Calculated properties

We ran hybrid DFT (HSE06) on sodium tetrathiostannate (P-421c) and found that its theoretical least direct gap is 3.21 eV. When ThTiF8 (P4/nbm) is calculated with r2SCAN+rVV10, the shear modulus is 39 GPa and the Young's modulus is 96 GPa. Experiment gives NiCl2 (R-3m) a band gap of 4.7 eV. When NiCl2 (Fd-3m) is calculated with r2SCAN+U, the theoretical least direct gap is 3.83 eV. When La4Gd2Pb2C (I4/mmm) is calculated with DFT-PBEsol, the volume is 28 Å³ per atom. We ran DFT (r2SCAN) on Rb2BiF5 (Cmcm) and found that its theoretical least direct gap is 5.74 eV. When Sc2W3O12 (P622) is calculated with DFT (r2SCAN), the net magnetic moment is 0.0 μB per atom. When Al6HfGd (I4mm) is calculated with DFT (r2SCAN), the volume is 18 Å³ per atom. When RbC8 (Fddd) is calculated with r2SCAN+rVV10, the bulk modulus is 108 GPa. We ran r2SCAN+rVV10 on Ag2Sr4C6Se5 (P-1) and found that its volume is 21 Å³ per atom. When PbTiGeO5 (Fmmm) is calculated with DFT (r2SCAN), the formation energy is -2.2 eV per atom. When Li4ZnFe3O8 (R-3m) is calculated with DFT-PBEsol, the width W of the frontier d bands is 3.19 eV, the strongest hopping in the frontier d bands is 0.330 eV and the spread of the frontier d orbitals' levels is 1.92 eV. We ran DFT-PBEsol on Rh3Ru3Ca2B4 (P6/mmm) and found that its volume is 13 Å³ per atom.